Simulation summary

Calculations on a neutral Pd vacancy (next to 2 Hf, 4 Pd and 6 Zn) in HfPd6Zn5 (space group Cmmm) (36-atom cell, from the pure elements) with HSE06 (remark: doubtful: it includes the strain energy of another functional's geometry) yield an energy of formation of 2.27 eV.
Calculations on a neutral Sc vacancy (V_{Sc}) (site 1 of 2) in Pd12SbSc3 (space group P4/mmm, tetragonal) (32-atom cell, from the pure elements) with GAM (remark: doubtful: it includes the strain energy of another functional's geometry) yield an energy of formation of 4.27 eV.
Calculations on a neutral H interstitial (H_{i}) in NSc2TiZn (space group P4/mmm, tetragonal) (30-atom cell, from the pure elements) with r2SCAN yield an energy of formation of -0.41 eV.
With PBEsol, we obtain for a neutral Rb vacancy (V_{Rb}) in Br6NaRb2Rh (space group P-3m1, trigonal) (30-atom cell, from the pure elements) an energy of formation of 4.14 eV.
Calculations on a neutral Ni vacancy (V_{Ni}) (site 1 of 3) in Al3CoNi3Pt (space group Pm, monoclinic) (24-atom cell, from the pure elements) with r2SCAN yield an energy of formation of 0.94 eV.
With SCAN, we obtain for a neutral N vacancy (next to 3 Hf, 1 N and 3 V) in HfNb2VN4 (space group P3m1) (32-atom cell, from the pure elements) (remark: doubtful: it includes the strain energy of another functional's geometry) an energy of formation of 2.92 eV.
With r2SCAN, we obtain for a neutral Pd vacancy (V_{Pd}) (next to 4 Ga, 2 Mg and 6 Pd) in Ga2MgPd5 (space group I4/mmm, tetragonal) (32-atom cell, from the pure elements) an energy of formation of 1.50 eV.
Calculations on a neutral Se-on-Cl antisite in a sheet of AsSeCl (36-atom cell, from the pure elements) with PBEsol yield an energy of formation of 1.24 eV.
With r2SCAN, we obtain for a neutral Cu vacancy (V_{Cu}) in BiCuGeY2 (space group P63/mmc, hexagonal) (30-atom cell, from the pure elements) an energy of formation of 0.77 eV.
With HSE06, we obtain for a neutral Nb-on-Mo antisite defect (Nb_{Mo}) in Mo2Nb2Si10Ta (space group Fmmm, orthorhombic) (45-atom cell, from the pure elements) (remark: doubtful: it includes the strain energy of another functional's geometry) an energy of formation of -0.07 eV.
With r2SCAN+D3(BJ), we obtain for a neutral Zr-on-Nb antisite defect (Zr_{Nb}) in NbTe4Zr (space group C2/m, monoclinic) (36-atom cell, from the pure elements) an energy of formation of -1.71 eV.
Calculations on a neutral Ni-on-Pd antisite defect (Ni_{Pd}) (next to 6 Ni and 6 Pd) in Ni2Pd3 (space group C2/c, monoclinic) (30-atom cell, Pd-rich) with HSE06 (remark: doubtful: it includes the strain energy of another functional's geometry) yield an energy of formation of 0.07 eV.
With r2SCAN, we obtain for a neutral Zn-on-Ga antisite in YZnGa2 (space group P4/mmm) (32-atom cell, from the pure elements) an energy of formation of 0.41 eV.
Calculations on a neutral Al vacancy (V_{Al}) in AlS3Y4 (space group Cmmm, orthorhombic) (32-atom cell, from the pure elements) with r2SCAN yield an energy of formation of 0.72 eV.
With HSE06, we obtain for a neutral Pb vacancy (site 2 of 8) in Pb8S5Se3 (space group Pmm2) (32-atom cell, from the pure elements) (remark: doubtful: it includes the strain energy of another functional's geometry) an energy of formation of 2.68 eV.
Calculations on a neutral Ga-on-Sc antisite (14-fold site) in Sc3Rh4Ga (space group R-3m) (32-atom cell, from the pure elements) with optPBE-vdW (remark: doubtful: it includes the strain energy of another functional's geometry) yield an energy of formation of 0.64 eV.
Calculations on a neutral O vacancy (V_{O}) in BiInOSc4 (space group P21/m, monoclinic) (28-atom cell, from the pure elements) with r2SCAN yield an energy of formation of 6.19 eV.
Calculations on a neutral I vacancy (V_{I}) (site 2 of 5) in Cs2Hg3I8 (space group Cm, monoclinic) (26-atom cell, from the pure elements) with LDA (remark: doubtful: it includes the strain energy of another functional's geometry) yield an energy of formation of 2.21 eV.
Calculations on a neutral O vacancy (V_{O}) (site 1 of 3) in barium bismuth oxyborate (space group P-1, triclinic) (28-atom cell, from the pure elements) with TM (remark: doubtful: it includes the strain energy of another functional's geometry) yield an energy of formation of 5.62 eV.
With r2SCAN+D3(BJ)+SOC, we obtain for a neutral Mg vacancy (V_{Mg}) in Cu2MgS4Sb (space group I-42m, tetragonal) (32-atom cell, from the pure elements) (remark: doubtful: it includes the strain energy of another functional's geometry) an energy of formation of 2.87 eV.
Calculations on a neutral H interstitial in CaRh3Ga2 (space group P6/mmm) (36-atom cell, from the pure elements) with MACE-MPA-0 (machine-learned potential) yield an energy of formation of -0.56 eV.
With MACE-MPA-0 (machine-learned potential), we obtain for a neutral As vacancy (V_{As}) (site 4 of 5) in As5ITe7 (space group P1, triclinic) (26-atom cell, from the pure elements) (remark: doubtful: it includes the strain energy of another functional's geometry) an energy of formation of 0.98 eV.
With PBEsol, we obtain for a neutral Ga vacancy (4-fold site) in Sr2MgAg4Ga3 (space group P-4m2) (30-atom cell, from the pure elements) an energy of formation of 1.47 eV.
With r2SCAN+SOC, we obtain for a neutral Li vacancy (V_{Li}) (next to 4 Li and 4 Pd) in Li2PdSb (space group F-43m, cubic) (32-atom cell, from the pure elements) an energy of formation of 1.42 eV.
Calculations on a neutral Y-on-Sc antisite (site 2 of 2) in Y2Sc4InN7 (space group C2/m) (42-atom cell, from the pure elements) with r2SCAN+rVV10 yield an energy of formation of 0.54 eV.
With PET-OMat-S (machine-learned potential), we obtain for a neutral Se vacancy (site 1 of 2) in In2Ga2S3Se3 (space group C2) (30-atom cell, from the pure elements) an energy of formation of 1.21 eV.
Calculations on a neutral Hf vacancy (Vac_{Hf}) (site 3 of 3) in Hf3N6VZr2 (space group P4mm, tetragonal) (48-atom cell, from the pure elements) with r2SCAN+rVV10 (remark: not the ground state; doubtful: it includes the strain energy of another functional's geometry) yield an energy of formation of 3.99 eV.
With PBEsol, we obtain for a neutral Nb-on-W antisite defect (Nb_{W}) in C2N3Nb4W (space group P-6m2, hexagonal) (40-atom cell, from the pure elements) an energy of formation of -1.83 eV.
With r2SCAN, we obtain for a neutral Si vacancy (site 2 of 4) in W3Ti5Si8 (space group Pmm2) (32-atom cell, from the pure elements) an energy of formation of 2.28 eV.
Calculations on a neutral B interstitial (B_{i}) in AgRuScY (space group P4mm, tetragonal) (32-atom cell, from the pure elements) with PBEsol yield an energy of formation of 0.72 eV.
With SCAN, we obtain for a neutral O interstitial in Na2PdH4 (space group I4/mmm) (28-atom cell, from the pure elements) (remark: doubtful: it includes the strain energy of another functional's geometry) an energy of formation of -2.73 eV.
Calculations on a neutral Pt vacancy in Ru3PtGa4 (space group R-3m) (32-atom cell, from the pure elements) with OFR2 (remark: doubtful: it includes the strain energy of another functional's geometry) yield an energy of formation of 2.02 eV.